Crystal  Symmetry  Case  Theory  Remark  Result
Si-I  -  substitutional Ge dopant next to a F interstitial defect, total spin moment of 1 μB in the 0 charge state and 0 μB in the -1 charge state, with a metastable structure in the -1 charge state  HSE06  one charge is never the lowest (negative U); it has rearranged away from the named sites; the pair isn't bound at some charges; one charge would lose its carrier to a band; such barriers missed their lab check, and real ones can be far lower  height of the crossing point above the initial-state minimum in the configuration coordinate diagram, electron capture at q = 0 0.07 eV; ΔEb for e⁻ capture (Marcus), initial charge state 0 0.06 eV; nonradiative hole capture barrier in the Marcus approximation, charge state -1 before capture 1.85 eV
h-BN  P63/mmc  B on N's site, net spin 1 μB at charge +1 and 0 μB at charge 0  HSE06  one vibration describes it poorly; such barriers missed their lab check, and real ones can be far lower  classical thermal barrier for hole capture from the 1D configuration-coordinate model, starting charge state 0 0.03 eV; nonradiative hole capture barrier in the Marcus approximation, charge state 0 before capture 0.06 eV
C  Fd-3m  Be on C's site next to O on C's site, net spin 1 μB at charge +1 and 0 μB at charge 0  r²SCAN  such barriers missed their lab check, and real ones can be far lower  classical thermal barrier for hole capture from the 1D configuration-coordinate model, starting charge state 0 0.01 eV; nonradiative hole capture barrier in the Marcus approximation, charge state 0 before capture 0.01 eV
zincite (ZnO)  -  Sb on the Zn site, total spin moment of 0 μB in the +3 charge state and 1 μB in the +2 charge state, with a metastable structure in the +2 charge state  HISS  one charge is never the lowest (negative U); such barriers missed their lab check, and real ones can be far lower  classical thermal barrier for hole capture from the 1D configuration-coordinate model, starting charge state +2 0.28 eV
zincblende Si0.5Ge0.5  F-43m, No. 216  Cu on the Si site, chemically ordered alloy, total spin moment of 1 μ_B in the -2 charge state and 0 μ_B in the -3 charge state  DD-r2SCAN  such barriers missed their lab check, and real ones can be far lower  height of the crossing point above the initial-state minimum in the configuration coordinate diagram, electron capture at q = -2 0.00 eV; ΔEb for e⁻ capture (Marcus), initial charge state -2 0.00 eV; nonradiative hole capture barrier in the Marcus approximation, charge state -3 before capture 2.07 eV
wurtzite AlN  P63mc  As on Al's site, net spin 0 μB at charge 0 and 1 μB at charge -1  r²SCAN  one charge is never the lowest (negative U); the carrier changes its orbital on the way; from an extrapolated curve; such barriers missed their lab check, and real ones can be far lower  height of the crossing point above the initial-state minimum in the configuration coordinate diagram, electron capture at q = 0 0.08 eV
beta-Si3N4  -  O on the N site next to an O interstitial defect, N site with 3 Si ligands, mean bond length 1.74 Å, net spin moment 1 μB when the charge is -2 and 0 μB when it is -3  HSE06  one charge is never the lowest (negative U); one vibration describes it poorly; such barriers missed their lab check, and real ones can be far lower  height of the crossing point above the initial-state minimum in the configuration coordinate diagram, electron capture at q = -2 0.26 eV; ΔEb for e⁻ capture (Marcus), initial charge state -2 0.06 eV; nonradiative hole capture barrier in the Marcus approximation, charge state -3 before capture 1.16 eV
sphalerite-type CdTe  -  F on the Te site, net magnetization 1 μB (q = 0), 0 μB (q = -1)  r²SCAN  one charge is never the lowest (negative U); it has rearranged away from the named sites; one vibration describes it poorly; such barriers missed their lab check, and real ones can be far lower  height of the crossing point above the initial-state minimum in the configuration coordinate diagram, electron capture at q = 0 0.01 eV; ΔEb for e⁻ capture (Marcus), initial charge state 0 0.00 eV; nonradiative hole capture barrier in the Marcus approximation, charge state -1 before capture 0.01 eV
rutile (TiO2)  -  Co on the Ti site, net magnetization 2 μB (q = +1), 1 μB (q = 0)  HISS  one charge is never the lowest (negative U); the same atoms are lower as another defect; a lower electronic state was found; a real capture probably passes through an excited state; depends on the cell's size; the host also self-traps holes; from an extrapolated curve; such barriers missed their lab check, and real ones can be far lower  classical thermal barrier for hole capture from the 1D configuration-coordinate model, starting charge state 0 0.07 eV; nonradiative hole capture barrier in the Marcus approximation, charge state 0 before capture 0.04 eV
4H-SiC  -  native C interstitial next to a native C interstitial, net magnetization 1 μB (q = +1), 0 μB (q = 0)  HISS  such barriers missed their lab check, and real ones can be far lower  height of the crossing point above the initial-state minimum in the configuration coordinate diagram, electron capture at q = +1 1.99 eV; ΔEb for e⁻ capture (Marcus), initial charge state +1 2.30 eV; nonradiative hole capture barrier in the Marcus approximation, charge state 0 before capture 0.04 eV
monoclinic ZrO2  P21/c  Au on Zr's site, net spin 1 μB at charge 0 and 0 μB at charge -1  r²SCAN  one charge is never the lowest (negative U); the host also self-traps holes; from an extrapolated curve; such barriers missed their lab check, and real ones can be far lower  classical thermal barrier for hole capture from the 1D configuration-coordinate model, starting charge state -1 0.08 eV; nonradiative hole capture barrier in the Marcus approximation, charge state -1 before capture 0.11 eV
zincblende GaAs  -  Pd on the Ga site, net magnetization 2 μB (q = +1), 3 μB (q = 0)  DD-r2SCAN  the spin is unsure; from an extrapolated curve; such barriers missed their lab check, and real ones can be far lower  classical thermal barrier for hole capture from the 1D configuration-coordinate model, starting charge state 0 0.03 eV
HfZrO4  Pc  W on Hf's site next to interstitial H, net spin 2 μB at charge +1 and 1 μB at charge 0, in a metastable form at charge +1  DD-r2SCAN  a lower electronic state was found; one vibration describes it poorly; the host also self-traps holes; such barriers missed their lab check, and real ones can be far lower  classical thermal barrier for hole capture from the 1D configuration-coordinate model, starting charge state 0 0.30 eV
quartz (SiO2)  P3_221, No. 154  C on the O site next to a K interstitial defect, total spin moment of 2 μB in the +1 charge state and 1 μB in the 0 charge state, with a metastable structure in the 0 charge state  HSE06  the carrier changes its orbital on the way; from an extrapolated curve; such barriers missed their lab check, and real ones can be far lower  height of the crossing point above the initial-state minimum in the configuration coordinate diagram, electron capture at q = +1 1.27 eV
α-Al2O3  R-3c  Ge on Al's site next to a vacancy of O, net spin 1 μB at charge 0 and 0 μB at charge -1  HSE06  such barriers missed their lab check, and real ones can be far lower  height of the crossing point above the initial-state minimum in the configuration coordinate diagram, electron capture at q = 0 0.15 eV; ΔEb for e⁻ capture (Marcus), initial charge state 0 0.14 eV
hexagonal La2O3  P-3m1  Cr on La's site, net spin 3 μB at charge 0 and 4 μB at charge -1  HSE06  the carrier changes its orbital on the way; one vibration describes it poorly; from an extrapolated curve; such barriers missed their lab check, and real ones can be far lower  height of the crossing point above the initial-state minimum in the configuration coordinate diagram, electron capture at q = 0 0.07 eV
c-In2O3  -  Ir on the In site, In site with 6 O ligands, mean bond length 2.18 Å, net spin moment 3 μB when the charge is +3 and 2 μB when it is +2  HISS  the carrier changes its orbital on the way; from an extrapolated curve; such barriers missed their lab check, and real ones can be far lower  height of the crossing point above the initial-state minimum in the configuration coordinate diagram, electron capture at q = +3 1.47 eV
ZrSiO4  I41/amd  vacancy of Zr, net spin 0 μB at charge -2 and 1 μB at charge -3  r²SCAN  a lower electronic state was found; one charge is never the lowest (negative U); the carrier changes its orbital on the way; one vibration describes it poorly; such barriers missed their lab check, and real ones can be far lower  height of the crossing point above the initial-state minimum in the configuration coordinate diagram, electron capture at q = -2 0.00 eV
monoclinic HfO2  P21/c  Sc on Hf's site next to interstitial Cu, net spin 0 μB at charge +2 and 1 μB at charge +1  HISS  the host also self-traps holes; such barriers missed their lab check, and real ones can be far lower  classical thermal barrier for hole capture from the 1D configuration-coordinate model, starting charge state +1 0.00 eV; nonradiative hole capture barrier in the Marcus approximation, charge state +1 before capture 0.00 eV
zircon-type HfSiO4  -  Sn on the Hf site, net magnetization 1 μB (q = +1), 0 μB (q = 0)  HISS  such barriers missed their lab check, and real ones can be far lower  classical thermal barrier for hole capture from the 1D configuration-coordinate model, starting charge state 0 0.18 eV
GaSb-I  -  Ti on the Ga site, net magnetization 1 μB (q = 0), 2 μB (q = -1)  HSE06  such barriers missed their lab check, and real ones can be far lower  height of the crossing point above the initial-state minimum in the configuration coordinate diagram, electron capture at q = 0 0.22 eV; ΔEb for e⁻ capture (Marcus), initial charge state 0 0.21 eV; nonradiative hole capture barrier in the Marcus approximation, charge state -1 before capture 0.85 eV
cassiterite (SnO2)  -  Fe on the Sn site, net magnetization 3 μB (q = +1), 4 μB (q = 0)  HSE06  a lower electronic state was found; from an extrapolated curve; such barriers missed their lab check, and real ones can be far lower  height of the crossing point above the initial-state minimum in the configuration coordinate diagram, electron capture at q = +1 0.45 eV
Ge-I  -  vacancy next to an O interstitial defect, net magnetization 1 μB (q = -1), 0 μB (q = -2)  DD-r2SCAN  from an extrapolated curve; such barriers missed their lab check, and real ones can be far lower  classical thermal barrier for hole capture from the 1D configuration-coordinate model, starting charge state -2 0.38 eV
zincblende GaP  -  Ta on the Ga site, net magnetization 1 μB (q = +1), 2 μB (q = 0)  HISS  from an extrapolated curve; such barriers missed their lab check, and real ones can be far lower  classical thermal barrier for hole capture from the 1D configuration-coordinate model, starting charge state 0 1.45 eV
CuAu-type In0.5Ga0.5As  -  Au on the Ga site, net magnetization 0 μB (q = 0), 1 μB (q = -1)  r²SCAN  the spin is unsure; such barriers missed their lab check, and real ones can be far lower  height of the crossing point above the initial-state minimum in the configuration coordinate diagram, electron capture at q = 0 0.00 eV; ΔEb for e⁻ capture (Marcus), initial charge state 0 0.00 eV; nonradiative hole capture barrier in the Marcus approximation, charge state -1 before capture 0.10 eV
periclase (MgO)  -  Pt on the Mg site, net magnetization 1 μB (q = +1), 2 μB (q = 0)  HISS  a lower electronic state was found; the carrier changes its orbital on the way; from an extrapolated curve; such barriers missed their lab check, and real ones can be far lower  classical thermal barrier for hole capture from the 1D configuration-coordinate model, starting charge state 0 0.63 eV
InGaZnO4  P2/m  Hf on In's site next to a vacancy of Ga, with its cations ordered, on the In site with 6 O neighbours at a mean 2.19 Å, net spin 1 μB at charge +1 and 2 μB at charge 0, in a metastable form at charge +1  DD-r2SCAN  may be a broken-symmetry spin state; one charge is never the lowest (negative U); the carrier changes its orbital on the way; from an extrapolated curve; such barriers missed their lab check, and real ones can be far lower  classical thermal barrier for hole capture from the 1D configuration-coordinate model, starting charge state 0 0.00 eV
ZB InP  -  Sb on the In site, net magnetization 0 μB (q = +2), 1 μB (q = +1)  HSE06  from an extrapolated curve; such barriers missed their lab check, and real ones can be far lower  height of the crossing point above the initial-state minimum in the configuration coordinate diagram, electron capture at q = +2 0.05 eV
wurtzite GaN  P6_3mc, No. 186  Li on the Ga site next to a F interstitial defect, net magnetization 0 μB (q = -1), 1 μB (q = -2)  HISS  a lower electronic state was found; one vibration describes it poorly; such barriers missed their lab check, and real ones can be far lower  height of the crossing point above the initial-state minimum in the configuration coordinate diagram, electron capture at q = -1 0.55 eV; classical thermal barrier for hole capture from the 1D configuration-coordinate model, starting charge state -2 0.03 eV
α-quartz GeO2  P3121  Hf on Ge's site, net spin 1 μB at charge +1 and 0 μB at charge 0  HSE06  from an extrapolated curve; such barriers missed their lab check, and real ones can be far lower  classical thermal barrier for hole capture from the 1D configuration-coordinate model, starting charge state 0 0.17 eV; nonradiative hole capture barrier in the Marcus approximation, charge state 0 before capture 0.19 eV
tetragonal SrTiO3  I4/mcm  vacancy of Ti, net spin 0 μB at charge -2 and 1 μB at charge -3, in a metastable form at charge -2  HSE06  one charge is never the lowest (negative U); one vibration describes it poorly; depends on the cell's size; may include a distortion of the host itself; from an extrapolated curve; such barriers missed their lab check, and real ones can be far lower  height of the crossing point above the initial-state minimum in the configuration coordinate diagram, electron capture at q = -2 0.40 eV; ΔEb for e⁻ capture (Marcus), initial charge state -2 0.25 eV; nonradiative hole capture barrier in the Marcus approximation, charge state -3 before capture 0.33 eV
zincblende AlAs  F-43m, No. 216  Ge on the Al site, net magnetization 0 μB (q = +1), 1 μB (q = 0)  r²SCAN  from an extrapolated curve; such barriers missed their lab check, and real ones can be far lower  height of the crossing point above the initial-state minimum in the configuration coordinate diagram, electron capture at q = +1 0.00 eV